First-principles data

Crystal, Space group, Case, Functional, Remark, Result
hcp Fe, P63/mmc, "(0001) surface, 3.8 Å film", DFT-PBEsol, doubtful, average nearest-neighbor distance 2.275 Å; height difference between the highest and lowest nuclei in the film 1.790 Å; minimum nearest-neighbour distance 2.275 Å
1T-SnSe2, P-3m1, "sheet, 3 layers", PBE+D3(BJ), -, average nearest-neighbor distance 2.730 Å; vertical height h between the lowest and highest atoms 15.24 Å; average interlayer spacing 6.023 Å
PtCoOSe(11-20) surface, No. 160, 9.2-Å-thick slab, DFT-PBEsol, -, average nearest-neighbor distance 1.999 Å; height difference between the highest and lowest nuclei in the film 8.287 Å; minimum nearest-neighbour distance 1.776 Å
Nb4CrN5, I4/mmm, "(110) surface, 8.6 Å film", DFT-PBEsol, not the ground state, average nearest-neighbor distance 2.100 Å; height difference between the highest and lowest nuclei in the film 6.928 Å; minimum nearest-neighbour distance 2.017 Å
PdNiTe4(010) surface, No. 12, 4.0-Å-thick slab, DFT-PBE, -, average nearest-neighbor distance 2.494 Å; height difference between the highest and lowest nuclei in the film 2.006 Å; minimum nearest-neighbour distance 2.461 Å
Sc2InN3(001) surface, No. 71, 19.2-Å-thick slab, DFT-PBEsol, -, average nearest-neighbor distance 2.181 Å; height difference between the highest and lowest nuclei in the film 17.61 Å; minimum nearest-neighbour distance 2.114 Å
zinc-blende CdTe, F-43m, "(110) surface, 7.0 Å film", DFT-PBE, -, average nearest-neighbor distance 2.808 Å; height difference between the highest and lowest nuclei in the film 5.027 Å; minimum nearest-neighbour distance 2.794 Å
Ca2P(11-20) surface, No. 166, 18.7-Å-thick slab, DFT-PBE, -, average nearest-neighbor distance 2.797 Å; height difference between the highest and lowest nuclei in the film 16.94 Å; minimum nearest-neighbour distance 2.694 Å